Computed values

[B2GP-PLYP-D3(BJ)//ωB97X-D3(BJ)] gas-phase dissociative ionization e⁻ + ScH(NMe2)2 → Sc(NMe2)2⁺ + H + 2 e⁻ (remark: not checked against measurements): thermochemical threshold energy at 0 K = 8.43 eV
[HSE06] interstitial O near the interface of SiO2 on Si0.75Ge0.25(001) strained to Si, 2.4 Å into the amorphous SiO2 from interface 1, bonded to 2 Si at charge 0, bonded to 2 Si at charge -2 (remark: one site in one model; the defect moves or rebonds away from this site; its depth differs with its charge; this method missed its lab check): isotropic O-17 hyperfine coupling of the atom with the most spin (charge state -1) = -42.5 MHz
[r2SCAN+rVV10] (110) NiF2, top Ni atom (originally bonded to 5 F) carrying 1 Me2amd (the surface has 1 F fewer; Me2amd = N,N'-dimethylacetamidinate), in-plane supercell area: 1.20 nm2: Bader charge of the Ni atom = 1.41 e, total Bader charge of the ligands = -0.42 e, outward displacement of the Ni atom = 0.06 Å, length of the Ni atom's shortest bond to the surface = 2.01 Å, number of the Ni atom's remaining bonds to the surface = 5
[HSE06-D3//r2SCAN+rVV10] EtSH adsorbed on GaAs(110), with one OH on each top Ga and one H on each top As, coverage 0.74 per nm², intact (remark: not checked against measurements; the surface is metastable, as it has a lower form; at best metastable, as a reacted form is lower in r2SCAN+rVV10): adsorption energy (negative if bound) = -0.61 eV
[r2SCAN+rVV10] bare tetragonal SrTiO3(001), TiO2-ended, after 2.5 O per nm² were each replaced by 2 Br, removal of one surface atom as TiBr4(g), in-plane supercell area: 1.21 nm2 (remark: not checked against measurements; a rebuilt layer, which a real surface needn't reach; an upper bound): removal energy (at the easiest site found, with any ligands taken from the surface) = 5.05 eV
[rev-vdW-DF2] subsurface interstitial F under the Mo(100) surface, 1.3 F atoms/nm², most stable site up to 2.15 Å deep: vibrational frequency of F in the fixed host (lowest of three modes) = 139 cm⁻¹, vibrational frequency of F in the fixed host (middle of three modes) = 155 cm⁻¹, vibrational frequency of F in the fixed host (highest of three modes) = 425 cm⁻¹
[DD-PBE0 on HSE06 geometries] monoclinic ZrO2 (P21/c), N on O's site next to N on O's site, charge +3, spin 1/2, on the O site with 3 Zr at a mean 2.09 Å and the O site with 3 Zr at a mean 2.09 Å, about C1 symmetry, nucleus: Zr with 6 O at 2.04 to 2.26 Å and 1 N at 2.49 Å, 2.49 Å from the atom with the most spin (remark: the isotropic part lacks core polarization): axial ⁹¹Zr hyperfine coupling b (A∥ = a + 2b) = -3.19 MHz
[B3LYP-D4/C-PCM] the intermediate in the aqueous oxidation of the Si-Si bond of Si(SiH3)3-SiH3 (a cluster model of silicon) by H2O2 with F⁻, 3 further explicit waters, etchant at 1 mol/L, its parts already together, multistep oxidation; at this point: with the bond broken and nothing in its place: Si-Si distance (bond to the leaving group) = 3.187 Å
[transition-state theory on RPBE with r2SCAN+rVV10's prefactor] single Pt atom adsorbed on Cu(110) at a biaxial strain of −3% (remark: not checked against measurements; the adatom is metastable, as it's lower once it enters or rearranges the surface): rate per path of hopping in the second easiest direction (25 °C) = 6.3e-17 s⁻¹, rate per path of hopping in the second easiest direction (100 °C) = 3.5e-11 s⁻¹, rate per path of hopping in the second easiest direction (250 °C) = 0.00013 s⁻¹, rate per path of hopping in the second easiest direction (400 °C) = 0.54 s⁻¹
[r2SCAN+rVV10//rev-vdW-DF2] MoO2Br2 adsorbed on Si-terminated Mo3Si(110) precovered with 14.8 H per nm², 1.35 nm² cell (remark: the same calculation in rev-vdW-DF2 missed its lab check on clean surfaces; the layer rearranges into a higher form than its reference, and a lower one may exist; it may split as it lands): change in adsorption energy from the clean surface (positive if weaker) = -0.07 eV
[rev-vdW-DF2] RhCl adsorbed on Rh(211) precovered with 3.7 P per nm², 1.07 nm² cell (remark: this method missed its lab check on clean surfaces): formation energy (against Rh(s), HCl(g) and H2(g)) = -0.80 eV, change in adsorption energy from the clean surface (positive if weaker) = 0.37 eV
[transition-state theory on RPBE with r2SCAN+rVV10's prefactor] single silicon atom on the (100) face of tungsten (remark: the same calculation in r2SCAN+rVV10 missed its lab check on barriers): rate per path of hopping in the second easiest direction (25 °C) = 3.1e-21 s⁻¹, rate per path of hopping in the second easiest direction (100 °C) = 1.6e-14 s⁻¹, rate per path of hopping in the second easiest direction (250 °C) = 7.5e-07 s⁻¹, rate per path of hopping in the second easiest direction (400 °C) = 0.013 s⁻¹
[PBE0-D3(BJ) on r2SCAN+rVV10 geometries] a-Na2Si2O5, one He atom, lowest-energy interstitial site of one cell, centre 2.87 Å from the nearest pristine host atom, shortest contact with the host He···Na 2.87 Å (remark: not checked against measurements; a learned potential made the glass): solution energy (from the free gas, negative if bound) = -0.05 eV
[HSE06] ZnO (zinc oxide), Cu_Zn-S_O associate, charge +1, spin 1, about Cs symmetry, nucleus: O with 4 Zn at 1.95 to 1.98 Å, 5.34 Å from the atom with the most spin, mean of 2 alike: principal ¹⁷O hyperfine value (smallest in size) = -0.94 MHz, principal ¹⁷O hyperfine value (middle in size) = -0.94 MHz, principal ¹⁷O hyperfine value (largest in size) = -6.81 MHz, core-polarization part of the isotropic ¹⁷O hyperfine coupling = 1.62 MHz
[transition-state theory on HSE06-D3(BJ)//r2SCAN+rVV10 with a CCSD(T) cluster correction] silicon (001)-2x1 passivated with chlorine except at the sites involved, reaction F* + H* → HF(g) (recombinative desorption) at the two atoms of one dimer (Si-F and Si-H), computational cell spanning 2.36 nm^2 (remark: r2SCAN+rVV10 missed its lab check on barriers; the products lie above the transition state; the saddle may be that of another motion): log10 of the rate constant of crossing the barrier in s⁻¹ (400 °C) = -7.6, log10 of the rate constant of crossing the barrier in s⁻¹ (600 °C) = -2.5, log10 of the rate constant of crossing the barrier in s⁻¹ (800 °C) = 0.6, log10 of the rate constant of crossing the barrier in s⁻¹ (1000 °C) = 2.8
[RPBE//rev-vdW-DF2] fragmentation SiBrCH3(a) → CH3(a) + SiBr(a) on (210)-oriented HfSi with silicon termination (axis convention b < c < a) (remark: not checked against measurements): reaction energy (each species adsorbed separately) = 1.03 eV
[r2SCAN] orthorhombic Si2N2O (Cmc21, #36), Cu_Si, N↑ − N↓ equivalent to 4 μB at q = +1 and 3 μB at q = 0 (remark: one charge would lose its carrier to a band; such values missed their lab check): effective phonon energy (charge +1, along the +1/0 configuration coordinate) = 36 meV, relaxation energy (charge 0, from the geometry of charge +1) = 0.52 eV, Huang Rhys factor (charge 0, from the geometry of charge +1) = 8.2, effective phonon energy (charge 0, along the +1/0 configuration coordinate) = 43 meV, emission width at 0 K (electron capture at charge +1) = 0.50 eV
[LAK on r2SCAN geometries] amorphous In-Ga-Zn-O (In:Ga:Zn = 3:2:1), O atom (bonded to 3 In and 1 Zn; 3.24 Å from the defect) at interstitial H (charge -1; as a hydroxyl; nearest metals Ga at 2.4 Å, Ga at 2.5 Å, Zn at 2.5 Å, In at 2.7 Å and In at 2.7 Å) (remark: such values missed their lab check; a learned potential made the glass; it may ionize in a larger cell; metals trap two of the electrons, and in HSE06 such forms are almost never as stable as charge +1): quadrupole coupling C_Q of ¹⁷O = 2.03 MHz
[r2SCAN+rVV10] a-SiBCN containing 8 at.% H (Si28B24N54C8H10 cell), reaction B-N + CH3OH → B-OCH3 + H-N of one molecule with one B-N bond, scission of a representative 1.51 Å B–N bond, attacked B attached to 2 N and 1 C, leaving-group N to 1 B and 2 Si at 124° and 140° relative to the scissile bond (remark: barely checked against measurements; the glass is a bond-switching model; this glass's gap and easiest reactions may be those of defects; probably about 0.2 eV too low, to judge by coupled cluster on molecules; the attacked bond doesn't fully break): transition-state energy (relative to the free gas and the empty glass) = 2.04 eV, activation barrier (from the molecule's lowest state beside the bond) = 2.72 eV
[r2SCAN] 2H-WS2 (P63/mmc), vacancy of W next to interstitial H, 2H polytype, at the measured lattice, charge -2, Cs symmetry: bond length H-S (at the defect) = 1.353 Å, net spin moment = 1 μB
[r2SCAN on r2SCAN+rVV10 geometries] bare Si0.5Ge0.5(100) slab with surface dimers buckled in a p(2 × 2) pattern, surface Si atom (bonded to Si and 2 Ge, and to Cl of the adsorbate; 0.7 Å below the adsorbate-free surface's top heavy atom) beside intact adsorbed ZrCl4, θ = 0.82 nm⁻² (remark: one random arrangement of the alloy): Bader charge of Si (ground state) = 0.37 e, Bader charge of Si (with the core hole, counting its charge) = -0.38 e
[PW6B95-D3(BJ)//ωB97X-D3(BJ)] NiCl2 + HBr → NiHBrCl2 (gas phase, oxidative addition) (remark: the same calculation in ωB97M-V missed its lab check on transition metals' reaction enthalpies; spin-contaminated; a species has a lower, rearranged form): reaction enthalpy at 298 K = 165.7 kJ/mol
[DD-PBE0 on HSE06 geometries] bixbyite In2O3, vanadium at the In position, charge +1, spin 1/2, on the In site with 6 O at a mean 2.19 Å, about C2 symmetry, nucleus: In with 6 O at 2.11 to 2.26 Å, 3.83 Å from the atom with the most spin, mean of 2 alike: quadrupole coupling eQVzz/h of ¹¹⁵In = -153 MHz, net spin on the atom (in its Voronoi cell) = 0.001 electrons
[r2SCAN+rVV10] monoclinic HfO2, space group P21/c, with Sr on 3.12% and W on 3.12% of cation sites, fully relaxed Hf30SrWO64 supercell, one special quasi-random structure: density = 10.029 g/cm³, effective polar phonon frequency = 337 cm-1
[RPBE] a regular Ge-Ge bond near the interface of GeO2 on Ge(001) (model 2), 0.0 Å into the Ge from interface 1, total charge 0, reaction: Ge-Ge + HF → Ge-F + H-Ge (remark: one path at one site in one model; may include a change elsewhere in the stack; the products have a lower arrangement; not checked against measurements): reverse barrier = 1.05 eV, reaction energy (final less initial state) = 0.71 eV
[r2SCAN+rVV10] Ti at the coherent Cu(111)–2 ML h-BN interface, 1 solute per 0.66 nm², 1:1 surface unit cell match, twist angle 0°, BN strain 0.7% and 0.7% (remark: not checked against measurements; an idealized interface, with no sites tried inside the BN): free-surface segregation energy from a substitutional site in bulk Cu (negative if bound) (solute on the Cu fracture surface) = -0.02 eV
[PBEsol on HSE06 geometries] La-doped HfO2/SiO2 on Si(001), Si dangling bond (backed by two Si and one O) with added F (charge 0; 0.2 Å into the amorphous SiO2 from the Si/SiO2 interface at the channel's lower face; nearest its centre are F at 0.8 Å, Si at 0.8 Å and O at 2.0 Å) in a stack (remark: atoms' shifts narrowly missed their lab check; one small model of the interface): initial-state Si 2p binding-energy shift caused by the defect (mean over 2 atoms 4.4 Å from the defect's centre) = 0.00 eV, initial-state Si 2p binding-energy shift caused by the defect (one atom 4.7 Å from the defect's centre) = 0.02 eV
[r2SCAN on HSE06 geometries] rutile TiO2 (P42/mnm), Mn on Ti's site, charge -1, spin 2, about D2h symmetry, nucleus: Ti with 6 O at 1.89 to 2.00 Å, 2.9 Å from the atom with the most spin, mean of 2 alike (remark: hardly checked against measurements for such a metal; in a test radical the isotropic part was over 25% off the all-electron value): isotropic ⁴⁷Ti hyperfine coupling a = -1.31 MHz, axial ⁴⁷Ti hyperfine coupling b (A∥ = a + 2b) = -0.17 MHz
[transition-state theory with Eckart tunneling on ωB97M-V//ωB97X-D3(BJ)] gas-phase reaction W(OH)F5 + H2O → W(OH)2F4 + HF (remark: this method missed its lab check on rates): log10 of the reaction probability per collision (100 °C, high-pressure limit) = -14.6, log10 of the reaction probability per collision (200 °C, high-pressure limit) = -12.7, log10 of the reaction probability per collision (300 °C, high-pressure limit) = -11.5, log10 of the reaction probability per collision (400 °C, high-pressure limit) = -10.6
[DD-RSH-CAM] cubic Al4Sb3As (P-43m, #215), Ni_Al, ordered alloy (remark: this method missed its lab check): highest stable charge = 0.00 e, lowest stable charge = -1 e
[HSE06] a C dangling bond (backed by three Si) with added Br near the interface of SiO2 on the polar faces of 4H-SiC, 1.0 Å into the 4H-SiC from interface 2, the C face, (000-1), of 4H-SiC against SiO2 (remark: one site in one model): net spin moment (charge state 0) = 0.00 μB, length of the Br atom's shortest bond, to C (charge state 0) = 1.916 Å, intrinsic atomic orbital (IAO) charge of the Br atom (charge state 0) = 0.14 e
[ωB97M-V/SMD//B3LYP-D4] the first transition state in the aqueous cleavage of the Si-O bond of Si(CH3)F2-OSiH3 (a cluster model of a low-k organosilicate) by HF with H3O⁺, 3 further explicit waters, etchant at 1 mol/L, its parts already together, associative path; at this point: Si-F forms and H transfer: Si-O Wiberg bond order (bond to the leaving group) = 0.70, intrinsic atomic orbital charge on the central Si = 1.90 e, intrinsic atomic orbital charge on the leaving O = -0.99 e, Si-F Wiberg bond order (forming bond) = 0.20